First-principles data

Q: What does PBEsol on HSE06 geometries give for a pair made of a Ta substitutional on Hf and an Al substitutional on Hf in ZrHfO4 [#7] (polar orthorhombic phase, Hf and Zr in alternate (001) planes, charge +1, spin 1/2, about C1 symmetry, nucleus: Hf with 7 O at 2.05 to 2.27 Å, 3.72 Å from the atom with the most spin) (remark: the isotropic part lacks core polarization)?
A: The Hf-177 isotropic HFCC is -7.48 MHz and the axial part (A∥ − A_iso)/2 of the ¹⁷⁷Hf hyperfine tensor is 0.17 MHz.

Task: estimate the PBEsol on HSE06 geometries result for a pair made of a W substitutional on Hf and a Ba substitutional on Hf in m-HfO2 (charge -2, spin 1, about C1 symmetry, nucleus: Hf with 7 O at 2.04 to 2.24 Å, 3.35 Å from the atom with the most spin) (remark: hardly checked against measurements for such a metal; the isotropic part lacks core polarization).
Answer: Hf-177 isotropic HFCC 10.4 MHz and axial part (A∥ − A_iso)/2 of the ¹⁷⁷Hf hyperfine tensor 0.28 MHz